DFT-LDA run on ordered Sc₀.₅In₀.₂₅Al₀.₂₅N [P2/m] finished: static relative permittivity = 48
DFT (PBE) run on ordered Mg₀.₄Cd₀.₆S₀.₂Te₀.₈ [Cm], under uniaxial strain of -2.4% in the [010] direction finished: strain energy Es = 2.564 meV per atom, longitudinal stress in uniaxial tension (+) or compression (−) = -0.993 GPa
revPBE run on TlMnF₄ [P4̄3m] finished: maximum spin magnetic moment on a single atom = 3.747 Bohr magnetons; vs experimental value: TlMnF4 (phase not stated): ordered moment 3.13 μB (for Mn, 1.34 K, neutron powder diffraction)
DFT (PBEsol) run on MgCdHgTe3 [P3m1] finished: compression modulus = 40 GPa